Computed values

formula; symmetry; case; method; Seebeck coefficient α for a doping density of 1e+18/cm³ at 300 K [μV/K]; Seebeck coefficient α for a doping density of 1e+19/cm³ at 300 K [μV/K]; Seebeck coefficient α for a doping density of 1e+20/cm³ at 300 K [μV/K]; Seebeck coefficient α for a doping density of 1e+21/cm³ at 300 K [μV/K]
Ca2NI; P63/mmc; electrons; HSE06+SOC; -555; -358; -175; -50